Simulation summary

| formula | symmetry | case | method | result |
|---|---|---|---|---|
| trigonal V2TiC2 | P-3m1, no. 164 | - | r2SCAN meta-GGA | atomic volume 10.7 Å^3/atom |
| monoclinic SnSrSe2 | P21/c, no. 14 | (001) face | r2SCAN+rVV10 | surface formation energy 0.48 J/m² |